zinc mercury iodide ZnHgI₄ (P4̄m2), +1.2% biaxial strain in the (001) plane | SCAN | calculated E_g (direct) 1.768 eV
Ga₂PN (P4̄m2), at 4 GPa | HSE06+D3(BJ)-ATM | calculated E_g (direct) 0.346 eV